First-principles data

According to OFR2, MgScAlO4 [No. 74] (remark: doubtful: it includes the strain energy of another functional's geometry) has a formation energy of -3.16 eV per atom.